Simulation summary

Formula & Symmetry & Case & Theory & Remark & Result & experiment \\
\hline
orthorhombic Al$_3$Ni & Pnma, no. 62 & ideal stoichiometry & PBEsol + transition-state theory with r2SCAN vibrations & the same calculation in r2SCAN missed its lab check on diffusion in compounds; leaves out a mechanism that could be faster; a lower path may exist & activation energy for net-transport (not tracer) diffusion of Ni along the b axis at 300 °C 1.94 eV; log₁₀ of the b-axis Ni diffusivity for net mass transport (not the tracer diffusivity) in cm²/s at 100 °C -27.6; log₁₀ of the b-axis Ni diffusivity for net mass transport (not the tracer diffusivity) in cm²/s at 300 °C -18.5; log₁₀ of the b-axis Ni diffusivity for net mass transport (not the tracer diffusivity) in cm²/s at 400 °C -15.9 & - \\
the aqueous equilibrium [Cr(H2PO4)(H2O)5]²⁺ ⇌ [Cr(HPO4)(H2O)5]⁺ + H⁺ & - & ligand, in any protonation state: phosphate & PBE0-D3(BJ)/SMD//B3LYP-D4 with no outer waters and a literature proton hydration energy & the same calculation in ωB97M-V/SMD missed its lab check; the method's mean absolute error on like measurements is 4.1 log units & acid ionization constant (pK_a) at 25 °C -1.5 & - \\
gas-phase reaction Ga(NEt2) → Ga(NHEt) + C2H4 & - & - & transition-state theory on ωB97M-V//PBE0-D3(BJ) & not checked against measurements; a lower saddle may have been missed & log10(k∞/s⁻¹) at 200 °C -17.3; log10(k∞/s⁻¹) at 300 °C -11.9; log10(k∞/s⁻¹) at 400 °C -8.1 & - \\
bare TiN(100) surface & - & reaction SiMe3(NHSiMe3) → SiMe3* + NHSiMe3* (SiMe3(NHSiMe3) = hexamethyldisilazane), 1.16 nm² of surface per supercell & r2SCAN+rVV10 & crowded by its periodic images & Bader charge of the reacting Ti atom at the transition state 1.96 e; Bader charge of the reacting Si atom at the transition state 2.14 e & - \\
the aqueous cleavage of the Si-H bond of Si(OH)3-H by OH⁻ & - & 3 further explicit waters, etchant at 1 mol/L, associative path & ωB97M-V/C-PCM//B3LYP-D4 & this method missed its lab check & overall free-energy barrier ΔG‡ (25 °C, largest climb from the reactants or any earlier minimum) 46.4 kJ/mol; lg(k/s⁻¹) per bond from Eyring theory at 25 °C and c(etchant) = 1 mol/L 4.7 & - \\
reduced-density amorphous InGaZnO$_4$ (ρ = 5.24 g cm⁻³) & - & O atom (bonded to 3 In and 1 Zn; 3.81 Å from the defect) at interstitial H (charge +1; as a hydroxyl; nearest metals In at 2.8 Å, Zn at 2.9 Å, In at 3.0 Å, Zn at 3.0 Å and In at 3.1 Å) & DFT-r2SCAN & not checked against measurements; a learned potential made the glass; includes a lasting rearrangement of the glass; without the cell's charged background, about 0.2 eV higher per unit of positive charge; with the core hole its sign may differ & initial-state O 1s core-level shift (CLS) from the mean O binding energy in the defect-free film -0.55 eV; O 1s binding energy shift without final-state effects, relative to the same atom in the absence of the defect -0.32 eV & - \\
L12 NbZn$_3$ & - & - & DFT-r2SCAN & - & lattice constant a 3.9013 angstrom & a = 3.934 Å (cubic, ordered Cu3Au-type arrangement, X-ray powder diffraction) \\
wurtzite GaN & P6$_3$mc, no. 186 & Ga-site Ir (IrGa), defect charge of +2 & PBEsol (partly with r2SCAN force constants) + T-matrix & not checked against measurements; the defect's scattering is probably a little low; a weak resonance can come from the cell's size; from a small supercell, whose images affect the defect strongly & resonance frequency for phonon scattering 2.3 THz & - \\
amorphous gallium-zinc oxide (5:1 Ga:Zn) & - & Ga atom (bonded to 5 O; 3.48 Å from the defect) at an O vacancy (charge +2; the missing O was bonded to 2 Ga and 1 Zn; nearest metals Ga at 2.0 Å, Zn at 2.4 Å, Ga at 2.9 Å, Ga at 3.0 Å and Ga at 3.1 Å) & HSE06 on r2SCAN geometries & such values missed their lab check; a learned potential made the glass; includes a lasting rearrangement of the glass & C_Q(⁷¹Ga) -8.9 MHz & - \\
nitrided SiO2 on Si(110) & - & O atom (bonded to 2 Si at 1.60 to 1.66 Å with an angle of 158°; 3.2 Å from the defect's centre; 0.7 Å into the amorphous SiO2 from the interface) at a Si dangling bond (backed by three Si, a centre of the Pb family) (charge -1; 0.4 Å into the Si from the interface) in a stack & PBEsol ΔSCF on HSE06 geometries & atoms' shifts narrowly missed their lab check; one small model of the interface & ΔE$_B$(O 1s) relative to the same atom in the defect-free system -0.49 eV; initial-state O 1s binding energy shift relative to the same atom in the defect-free structure -0.49 eV; final-state (screening) contribution to the O 1s binding energy shift relative to the same atom in the defect-free structure 0.00 eV & - \\
wurtzite ZnO(10$\bar{1}$0) slab with 1.5 hydrogen atoms adsorbed per square nanometer of its initially bare face & - & periodic surface cell, 1.34 nm² in area & HSE06//r2SCAN+rVV10 & - & vacuum potential energy step change from the unmodified surface, relative to the deep-slab potential 0.15 eV & - \\
monoclinic HfO$_2$ & - & N interstitial (N$_\text{i}$), ground-state configuration in each charge state & DD-r2SCAN & not checked against measurements & min eig(P$_{ij}$), elastic dipole tensor, q = +1, E$_F$ − E$_{VBM}$ = 0 (positive for expansion) -1.9 eV; middle eigenvalue of the elastic dipole tensor, charge state +1, E$_F$ at the valence band maximum (positive for lattice expansion) 5.5 eV; largest principal elastic dipole component, q = +1, Fermi level referenced to and set at the VBM (positive sign for lattice dilation) 10.5 eV & - \\
H2 adsorbed on Ru(0001) precovered with 1.3 (Cp) per nm² & - & 1.59 nm² cell & rev-vdW-DF2 & this method missed its lab check on clean surfaces & surface binding energy of the adsorbate, E$_b$ (negative if bound) -0.48 eV & - \\
Br⁻ coordination to aqueous [Co(H$_2$O)$_6$]²⁺ forming [CoBr(H$_2$O)$_5$]⁺ and releasing H$_2$O & - & - & ωB97M-V/SMD//B3LYP-D4 with no outer waters & this method missed its lab check; the method's mean absolute error on like measurements is 8.1 log units & log₁₀ K$_{bind}$ (25 °C) 5.3; ΔG°_rxn(25 °C) -30.4 kJ/mol & - \\
amorphous Si3N4 with 4.3 NH2 and 4.3 NH per nm² & - & reaction N-H* + Hf(MeCp)2Me2 → N-Hf(MeCp)2Me* + CH4 (Hf(MeCp)2Me2 = dimethylbis(methylcyclopentadienyl)hafnium) at a full inhibitor layer of acetylacetone (enol) (bound by Hacac + NH2* → C5H7O2* + NH3; 3.4 per nm²), less one molecule per cell,, 1.16 nm² cell & r2SCAN+rVV10 & one patch of a glass that a learned potential made; the slab has a lower form & reacting H···C separation at the transition state 1.30 angstrom; reacting Hf···N separation at the transition state 2.86 angstrom; reacting N···H separation at the transition state 1.41 angstrom; reacting Hf···C separation at the transition state 2.50 angstrom & - \\
hexagonal La$_2$O$_3$ & - & migration of the In interstitial, path: the lowest for long-range travel within one plane, charge +1 & DFT-HSE06 & not checked against measurements & activation barrier for hopping 0.64 eV & - \\
the aqueous conversion of [CoF2(H2O)4]⁺ (octahedral, singlet) to [CoF2(H2O)4]⁺ (octahedral, quintet) & - & - & PBE0-D3(BJ)/SMD//B3LYP-D4 with no outer waters & not checked against measurements & standard Gibbs energy change (ΔG°, 25 °C) -47.5 kJ/mol & - \\
the Σ3 (11-1)/(-1-15)[1-10] asymmetric tilt grain boundary in bcc Mo & - & - & r2SCAN + Landauer transport & this method missed its lab check & specific resistance (resistance × area) 0.754 fΩ m²; R̄ (incident from (11$\bar{1}$) grain) 47.5 %; R̄ (incident from ($\bar{1}$$\bar{1}$5) grain) 48.5 %; area-normalised Landauer conductance, G/A 0.6364 ×10¹⁵ S/m² & - \\
orthorhombic HfO$_2$ (Pbcn, nonpolar) doped with 12.5 cation% Y and 6.25 anion% F & - & fully relaxed, single Hf$_{28}$Y$_4$O$_{60}$F$_4$ SQS & DFT-PBEsol & not checked against measurements & shortest lattice parameter of the pseudocubic cell 4.992 angstrom; middle pseudocubic lattice parameter 5.206 angstrom; longest pseudocubic axis 5.644 angstrom & - \\
amorphous In-Ga-Zn-O (In:Ga:Zn = 1:3:2) & - & O atom (neighbours Ga at 1.94 Å (which has 4 O), Ga at 1.94 Å (4 O), Zn at 2.11 Å (4 O), In at 2.24 Å (5 O); 3.72 Å from the defect) at an O vacancy (charge +2; the missing O was bonded to 2 In, 1 Ga and 1 Zn; nearest metals Ga at 2.1 Å, In at 2.3 Å, Zn at 2.5 Å, In at 2.7 Å and Ga at 3.6 Å) & HSE06 ΔSCF on r2SCAN geometries & not checked against measurements; a learned potential made the glass; includes a lasting rearrangement of the glass; without the cell's charged background, about 0.2 eV higher per unit of positive charge & O 1s core-level binding energy shift relative to the O average in the defect-free film 0.87 eV & - \\
rutile TiO$_2$ with 2 Sc_Ti and 1 V_O per 8-f.u. cell & - & most stable of the arrangements considered, (110) epilayer, 0% equibiaxial strain, symmetry Imm2, ideal rutile lattice directions (a ≤ b), one domain at 0 K, strain held constant & DFT-PBEsol & the same calculation in r2SCAN+rVV10 missed its lab check; for one orientation of the dopants; r2SCAN+rVV10 missed a lab check of how strain shifts anatase's soft mode; undoped rutile TiO2 comes out much too soft & electric-field-induced polarisation at 1 MV/cm along the softer of the two film-normal directions 1.64 μC/cm2; out-of-plane W$_{st}$ at 1 MV/cm (softer field polarity) 0.82 J/cm³ & - \\
Sb-substituted SiGe (F-43m, 3.7% Sb occupancy on the Ge site, 8.7×10²⁰ cm⁻³) & - & atomically ordered alloy, regular array of charge-neutral dopants, local symmetry -43m, undoped lattice constants from r2SCAN & DFT-r2SCAN & not checked against measurements & average bond length around Sb 2.563 angstrom; displacement Δr of Sb relative to the host lattice site 0.00 angstrom; average nearest-neighbor distance of the replaced atom in the undoped crystal 2.402 angstrom & - \\
Ir(111) (clean surface) & - & C atom (bonded to 3 H and C; one of 4 alike) of intact adsorbed Si(OEt)4, surface concentration Γ = 0.98 nm⁻² & RPBE ΔSCF on r2SCAN+rVV10 geometries & its lab check passed, but had no case like this & C 1s core-level binding energy relative to E$_F$ (calibrated against one experimental peak) 284.58 eV & - \\
Y-doped m-ZrO$_2$ (P21/c), 18.8 cat% Y, with 4.69% compensating O vacancies & - & fully relaxed, single Zr$_{26}$Y$_6$O$_{61}$ SQS & DFT (LDA) & - & shortest lattice parameter of the pseudocubic cell 5.157 angstrom; middle pseudocubic lattice parameter 5.186 angstrom; longest pseudocubic axis 5.283 angstrom & - \\
the gas-phase ion-pair formation e⁻ + NiO(OH) → NiO⁺ + OH⁻ + e⁻ & - & - & r2SCAN-D4//ωB97X-D3(BJ) & not checked against measurements & thermochemical threshold E$_{th}$(0 K) 11.20 eV & - \\
gaseous Ru(EtCp)(dmpd) & - & name: (2,4-dimethylpentadienyl)(ethylcyclopentadienyl)ruthenium (DER) & PBE0-D3(BJ)//ωB97X-D3(BJ) & not checked against measurements & vertical ionization potential 6.90 eV; first adiabatic ionization energy 6.46 eV & - \\
W(110) (clean surface) & - & O atom (in ClMoO2; bonded to Mo, and to W of the surface; one of 2 alike) of reacted MoO2Cl2 (split into ClMoO2 (on W) and Cl (on W)), surface concentration Γ = 0.88 nm⁻² & r2SCAN ΔSCF on r2SCAN+rVV10 geometries & not checked against measurements; other products may be lower & ΔE$_B$(O 1s) relative to Mo-bonded O in MoO$_2$Cl$_2$ gas with the surface's pre-adsorption work function added -3.51 eV; O 1s binding-energy shift excluding final-state relaxation, relative to O bound to Mo in gaseous MoO$_2$Cl$_2$ and aligned to the vacuum level by adding the adsorbate-free work function -0.58 eV; O 1s final-state shift (screening part only) vs. Mo-bonded O in MoO$_2$Cl$_2$(g), after adding the adsorbate-free surface work function -2.93 eV & - \\
amorphous In-Ga-Zn oxide (In:Ga:Zn = 2:2:1) & - & O atom (bonded to 1 In, 1 Ga and 1 Zn at 1.83 to 2.07 Å), defect-free, quenched sample 7 & DFT-r2SCAN & such values missed their lab check; a learned potential made the glass & ¹⁷O quadrupolar coupling constant C_Q 4.32 MHz; quadrupolar asymmetry parameter η$_Q$ 0.32 & - \\
OH-terminated amorphous SiO$_2$ (4.1 OH nm⁻²) & - & reaction [C2H3O2]* + HfCp2Me2 → Me* + [C2H3O2]Hf(C5H5)2Me (HfCp2Me2 = bis(cyclopentadienyl)dimethylhafnium) at a full inhibitor layer of acetic acid (bound by AcOH + OH* → C2H3O2* + H2O; 3.4 per nm²), 1.45 nm² of surface per supercell & r2SCAN+rVV10 & not checked against measurements; one patch of a glass that a learned potential made; the slab has a lower form & ΔE$_{rxn}$ (separated reactants → adsorbed products) -1.68 eV & - \\
amorphous gallium-zinc oxide (1:2 Ga:Zn) & - & O atom (bonded to 1 Ga and 3 Zn; 3.60 Å from the defect) at interstitial H (charge -1; as H on metal; nearest metals Zn at 1.6 Å, Zn at 1.8 Å, Ga at 2.8 Å, Ga at 2.9 Å and Ga at 3.1 Å) & DFT-r2SCAN & such values missed their lab check; a learned potential made the glass; usually not the lowest form at this charge & ¹⁷O quadrupolar coupling constant C_Q 3.22 MHz; quadrupolar asymmetry parameter η$_Q$ 0.61 & - \\
cubic Ag & Fm$\bar{3}$m, no. 225 & substitutional Sc on the Ag site at the (111) intrinsic stacking fault & RPBE on rescaled r2SCAN geometries (VASP) & not checked against measurements & segregation energy at the site closest to the fault plane (negative = bound) 0.005 eV; segregation energy at the lowest-energy site near the fault (negative = bound) -0.002 eV & - \\
cubic Al$_3$Lu & Pm$\bar{3}$m, no. 221 & - & PBEsol + defect scattering theory & not checked against measurements; this defect holds the excess only above a site fraction of about 2e-05 at 400 °C & ρ$_0$ per at.% excess Al (dilute limit, Al_Lu antisites) 10.7 uOhm cm & - \\